Computed values

According to r2SCAN+U, Ba2CrRuO6 (P-6m2) has a largest site-resolved magnetic moment of 2.21 Bohr magnetons and a saturation magnetic polarisation J_s of 0.00 T.